Simulation summary

When a tetragonal Cd5STe4(100) slab (I-4m2, tetragonal) (film thickness 9.0 Å) is calculated with HSE06 hybrid DFT, the computed E_gap is 2.02 eV.
We ran MACE-MPA-0 (machine-learned potential) on a tetragonal TiVMoCo(110) slab (P4mm, tetragonal) (film thickness 4.3 Å) and found that its E_surf is 2.12 J m-2.
We ran HSE06 hybrid DFT on β-BeO and found that its computed largest gap near EF is 9.098 eV and its computed gap between the highest occupied and lowest unoccupied levels is 9.098 eV. As measured, BeO (P63mc) has a band gap of 10.5 eV (300 K, average over anisotropy).
When Pt replacing Ag (next to 12 Ag) in cubic AuAg7 (Fm-3m, cubic) (sublattice concentration 1/28) is calculated with r2SCAN meta-GGA, the energy of substitution is -0.08 eV.
When an orthorhombic Pd6Ag5Bi(010) slab (Cmmm, orthorhombic) (film thickness 6.2 Å) is calculated with r2SCAN+rVV10, the workfunction is 4.82 eV.
We ran HSE06 hybrid DFT on the (100) surface of SrIr2Si2 (P4/nmm) (4.1 Å film) and found that its computed E_gap is 0.00 eV.
We ran vdW-DF2 on an orthorhombic K3F2Br(100) slab (Immm, orthorhombic) (film thickness 10.7 Å) (remark: doubtful: it includes the strain energy of another functional's geometry) and found that its E_surf is 0.36 J m-2.
We ran rVV10 on Co replacing Pd in trigonal TiPdTe4 (P-3m1, trigonal) (sublattice concentration 1/4) and found that its energy of substitution is 0.12 eV.
We ran r2SCAN meta-GGA on a neutral Y vacancy (next to 6 Al, 12 Ni and 2 Y) in YNi3AlB (P6/mmm) (36-atom cell, from the pure elements) and found that its defect formation energy is 1.41 eV.
When monoclinic Y3Al3In2N8 (P2/m, monoclinic) is calculated with DFT (PBEsol), the bulk modulus is 169 GPa.
We ran MACE-MPA-0 (machine-learned potential) on orthorhombic Li9Si2Ge (Immm, orthorhombic) and found that its formation energy is -0.24 eV/atom.
When trigonal Ti2Pt2SSe7 (P3m1, trigonal) is calculated with DFT-LDA, the DOS within ~0.4 eV of EF is 0.376 states/eV per atom.
When Ru substituting for Ir in D019 WIr3 (P63/mmc) (1 in 18) is calculated with DFT (PBEsol), the DOS within ~0.4 eV of EF is 0.519 states/eV per atom.
We ran HSE06 hybrid DFT on the (010) surface of ZnWO4 (P21/c) (7.0 Å film) (remark: doubtful: the cells may differ in a second way, such as a distortion that only some of them made, so their differences needn't come from the stated change) and found that its computed E_gap is 3.60 eV.
We ran rev-vdW-DF2 on a monoclinic Ti3MoN2(110) slab (C2/m, monoclinic) (film thickness 11.3 Å) (remark: doubtful: it includes the strain energy of another functional's geometry) and found that its E_surf is 2.79 J m-2.
We ran r2SCAN meta-GGA on monoclinic La3Ir7Rh2 (C2/m, monoclinic) and found that its unit-cell edge length a is 9.283 Å, its lattice parameter b is 5.358 Å and its unit cell dimension c is 9.391 Å.
We ran r2SCAN meta-GGA on neutral interstitial B in cubic V15Al (Pm-3m, cubic) (32-atom supercell) and found that its DOS within ~0.4 eV of EF is 1.201 states/eV per atom.
When a neutral Hg-on-Mg antisite (site 2 of 2) in Mg2Cd4HgSe7 (R3m) (42-atom cell) is calculated with r2SCAN meta-GGA, the mean radial displacement of the defect's first coordination shell (positive outward) is 0.093 Å and the largest host-atom relaxation distance is 0.126 Å.
When Cr substituting for W in HfWRuC (P-6m2) (1 in 8) is calculated with HSE06 hybrid DFT, the energy of substitution is 1.68 eV.
We ran DFT (PBEsol) on CaCr2B6 (Immm) and found that its ΘD (elastic) is 988.2 K.
When trigonal Ga3As2Sb (P31m, trigonal) is calculated with HSE06 hybrid DFT, the computed lowest direct band-gap energy E_dir is 0.482 eV.
We ran HSE06 hybrid DFT on an orthorhombic Ru2Ni(001) slab (Cmcm, orthorhombic) (film thickness 10.5 Å) and found that its DOS within ~0.2 eV of EF is 0.768 states/eV per atom.
We ran DFT (PBEsol) on rhombohedral Fe4GaGe3 (R3, rhombohedral) and found that its unit-cell edge length a is 6.484 Å and its unit cell dimension c is 8.065 Å.
We ran r2SCAN meta-GGA on the (10-10) surface of Ti5In (P-62m) (4.4 Å film) and found that its E_surf is 2.21 J m-2.
We ran r2SCAN+rVV10 on Fe2SiGe (P21) and found that its DOS within ~0.4 eV of EF is 0.637 states/eV per atom, its spin polarisation of the electronic states near the Fermi level is -52.73 % and its maximum site-projected spin moment is 1.549 Bohr magnetons.
We ran r2SCAN meta-GGA on Bi substituting for Te in CsTe (Pbam) (1 in 16) and found that its energy of substitution is 1.15 eV.
We ran r2SCAN+SOC on the (100) surface of Zr2ZnN (Cmcm) (4.9 Å film) and found that its DOS within ~0.2 eV of EF is 0.903 states/eV per atom.
We ran r2SCAN+rVV10 on a neutral Br interstitial in triclinic ZrSe2Br2 (P-1, triclinic) (30-atom supercell) and found that its total spin moment per cell is 1 Bohr magnetons and its maximum site-projected spin moment is 0.242 Bohr magnetons.
We ran PET-MAD-S 1.6 (machine-learned potential) on monoclinic Na2ZnPH (P21/m, monoclinic) and found that its formation energy is -0.43 eV/atom.
We ran r2SCAN meta-GGA on triclinic Ag2Sn3SiAs6 (P1, triclinic) and found that its bulk modulus is 59 GPa.
When tetragonal Al4SnGeTe2 (I-4, tetragonal) is calculated with MACE-MPA-0 (machine-learned potential), the bulk modulus is 48 GPa.
When the (010) surface of NaGaO2 (Pna21) (7.2 Å film) is calculated with r2SCAN+rVV10, the EA is 3.09 eV.